We ran DFT (LDA) on a 5-layer stack of WSe2 in AbA CaC BcB CaC AcA stacking (sites lettered from the bottom, anions in capitals) (remark: not checked against measurements) and found that its lattice constant (fixed at the lone layer's) is 3.252 Å, its electrostatic potential step (vacuum above minus below) is 66.6 mV and its out-of-plane 2D polarization (positive upward) is 0.590 pC/m.
We ran optB86b-vdW on a 5-layer stack of BN in Ab Bc Ab Ba Cb stacking (sites lettered from the bottom, anions in capitals) (remark: not checked against measurements) and found that its lattice constant (fixed at the lone layer's) is 2.510 Å, its interlayer binding energy (per interface) is 25.48 meV/Å², its electrostatic potential step (vacuum above minus below) is -147.5 mV and its out-of-plane 2D polarization (positive upward) is -1.306 pC/m.
When a stack of MoS2, MoS2 and WS2 (bottom to top) in AbA BcB CbC stacking (sites lettered from the bottom, anions in capitals, strained to a common lattice) is calculated with rev-vdW-DF2 (remark: not checked against measurements), the lattice constant is 3.166 Å, the interlayer binding energy (per interface) is 22.72 meV/Å², the electrostatic potential step (vacuum above minus below) is -28.2 mV and the out-of-plane 2D polarization (positive upward) is -0.250 pC/m.
We ran optB86b-vdW on a 5-layer stack of MoS2 in AbA CaC AcA CaC AcA stacking (sites lettered from the bottom, anions in capitals) (remark: not checked against measurements) and found that its lattice constant (fixed at the lone layer's) is 3.161 Å, its interlayer binding energy (per interface) is 25.31 meV/Å², its electrostatic potential step (vacuum above minus below) is 58.1 mV and its out-of-plane 2D polarization (positive upward) is 0.514 pC/m.
We ran DFT (LDA) on a 2 QL α-In₂Se₃ film (octahedral sides in, tetrahedral sides out) sheared from AbBcA BaCcB to AbBcA CbAaC stacking order (at -4% biaxial strain, sites lettered from the bottom, anions in capitals) (remark: not checked against measurements; a layer's own planes slip at some shifts, so it may keep its form only by symmetry) and found that its lattice constant (fixed at the lone layer's with this strain) is 3.822 Å, its change in the electrostatic potential step (vacuum above minus below) is -54.0 mV, its switchable 2D polarization (half the magnitude of the change in the vertical dipole per area) is 0.239 pC/m and its peak interlayer shear stress is 345 MPa.
We ran rev-vdW-DF2 on AbA-BcB-CbC-BcB-stacked 4-layer WS₂ (sites lettered from the bottom, anions in capitals) (remark: not checked against measurements) and found that its lattice constant (fixed at the lone layer's) is 3.170 Å, its interlayer binding energy (per interface) is 22.73 meV/Å², its electrostatic potential step (vacuum above minus below) is -61.1 mV and its out-of-plane 2D polarization (positive upward) is -0.541 pC/m.
We ran rev-vdW-DF2 on parallel-stacked bilayer H-MoTe₂ sliding from AbA BcB to AbA CaC (at -1% biaxial strain, sites lettered from the bottom, anions in capitals) (remark: not checked against measurements) and found that its lattice constant (fixed at the lone layer's with this strain) is 3.488 Å, its change in the electrostatic potential step (vacuum above minus below) is 105.1 mV, its switchable 2D polarization (half the magnitude of the change in the vertical dipole per area) is 0.465 pC/m, its 2D elastic constant C11 of one layer is 95.8 N/m and its 2D elastic constant C12 of one layer is 20.5 N/m.